formula & space group & system & theory & remark & result \\
\hline
monoclinic CoNiSi$_{2}$ & P2$_{1}$, No. 4 & (100) surface plane, 4.4 Å thick film & PET-OMat-S (machine-learned potential) & - & surface energy 1.27 J m⁻² \\
Hf2NbWC4 & C2/m & (010) surface, 7.9 Å film & DFT (LDA) & - & vacuum work function 3.90 eV \\
tetragonal SrCu$_{2}$AsSb & P4/nmm, No. 129 & (100) surface plane, 6.6 Å thick film & HSEsol & - & vacuum work function 4.24 eV \\
MnZn2O3 & Cc & neutral Mn vacancy, 36-atom cell & DFT (r2SCAN) & - & total spin magnetic moment of the cell 3 μ_B; maximum local spin moment 4.105 μ_B \\
NiAs-type niobium monosulfide & P6$_{3}$/mmc, No. 194 & Sb dopant on a Nb site (SbNb), 1 out of 24 & DFT-PBEsol & - & density of states within about 0.4 eV of the Fermi energy 0.616 states/eV per atom \\
tetragonal RbBe$_{4}$As$_{3}$ & P4/mmm, No. 123 & - & r2SCAN+D3(BJ)-ATM & - & theoretical widest DOS gap near the Fermi level E$_{F}$ 0.826 eV; theoretical E$_{gap}$ (HOMO-LUMO) 0.826 eV \\
tetragonal Ag$_{7}$Cu$_{3}$ & P4mm, No. 99 & (110) surface plane, 6.0 Å thick film & hybrid DFT (HSE06) & doubtful: it includes the strain energy of another functional's geometry & surface energy 0.94 J m⁻² \\
trigonal Ge$_{2}$Si$_{5}$C$_{5}$ & P3m1, No. 156 & neutral Si self-interstitial (Si$_{i}$), vs. pure elements, 48 atoms/cell & PET-OMAD-S (machine-learned potential) & - & energy of formation 1.75 eV \\
BaGa2Ge2 & Cmcm & (010) surface, 10.7 Å film & HSEsol & doubtful: it includes the strain energy of another functional's geometry & surface energy 0.79 J m⁻² \\
tetragonal ScSbSe & P4/nmm, No. 129 & - & hybrid DFT (HSE06) & - & density of states within about 0.2 eV of the Fermi energy 0.350 states/eV per atom \\
orthorhombic ordered Cs$_{0.25}$Rb$_{0.75}$BrF & Amm2, No. 38 & - & DFT (r2SCAN) & - & G$_{H}$ 8.18 GPa; Young's modulus (Voigt–Reuss–Hill average) 21.78 GPa; energy of mixing ΔE$_{mix}$ (reference states: RbBrF and CsBrF, both in space group I4/mmm) 6.531 meV/atom; Poisson's ratio (Voigt–Reuss–Hill average) 0.332; polycrystalline longitudinal elastic wave velocity v$_{l}$ 2.892 km s⁻¹; transverse acoustic velocity v$_{T}$ in polycrystalline form 1.449 km s⁻¹ \\
Sc4ZrNi2Bi & Fmmm & Pb substituting for Bi, 1 in 4 & DFT (r2SCAN) & - & ΔE$_{sub}$ 0.44 eV \\
tetragonal Sc$_{2}$RuZn$_{2}$ & I4/mmm, No. 139 & - & DFT (r2SCAN) & doubtful & density of states within about 0.2 eV of the Fermi energy 0.279 states/eV per atom \\
triclinic ordered Bi$_{2}$S$_{0.5}$Te$_{2.5}$ & P1, No. 1 & As dopant on a Te site (AsTe) (site 5 of 5), 1 out of 15 & r2SCAN+D3(BJ) & - & ΔE$_{sub}$ 1.16 eV \\
tetragonal ordered LaNi$_{2}$In$_{0.5}$Ga$_{1.5}$ & P$\bar{4}$m2, No. 115 & neutral Ni-on-Ga antisite (NiGa) (4-fold site), vs. pure elements, 30 atoms/cell & DFT (r2SCAN) & - & energy of formation 1.33 eV \\
GeBiTe3 & P-31m & - & HSE06+D3(BJ) & - & theoretical energy band gap 0.35 eV \\
BaCoO3 & Cmcm & (100) surface, 11.4 Å film & PET-OMat-S (machine-learned potential) & - & surface energy 0.52 J m⁻² \\
Ti5NbC2N4 & P3m1 & neutral C vacancy (site 2 of 2), 48-atom cell & DFT (r2SCAN) & doubtful: the cells may differ in a second way, such as a distortion that only some of them made, so their differences needn't come from the stated change & density of states within about 0.4 eV of the Fermi energy 0.352 states/eV per atom \\
rhombohedral Cu$_{3}$VSTe$_{3}$ & R3m, No. 160 & - & hybrid DFT (HSE06) & - & ΔH$_{f}$ -0.45 eV per atom \\
Al8C3N4 & R-3m & Ta substituting for Al (next to 3 C), 1 in 24 & r2SCAN+SOC & doubtful: it includes the strain energy of another functional's geometry & ΔE$_{sub}$ 1.20 eV \\
monoclinic RhPt$_{8}$Al$_{2}$ & C2/m, No. 12 & (001) surface plane, 5.9 Å thick film & HSEsol & - & theoretical energy band gap 0.00 eV \\
BaOs$_{4}$Sb$_{12}$ skutterudite & - & neutral Sb-on-Os antisite (SbOs), vs. pure elements, 34 atoms/cell & MACE-MPA-0 (machine-learned potential) & - & energy of formation 1.41 eV \\
tetragonal CoFePd$_{3}$Ni$_{3}$ & P4mm, No. 99 & - & DFT (LDA) & - & magnetic moment per atom 0.97 μB per atom \\
CsV2S2O & P4/mmm & Fe substituting for V, 1 in 8 & DFT (r2SCAN) & - & density of states within about 0.4 eV of the Fermi energy 0.305 states/eV per atom; spin polarization near the Fermi level -27.41 %; total spin magnetic moment of the cell 1.009 μ_B; maximum local spin moment 3.299 μ_B \\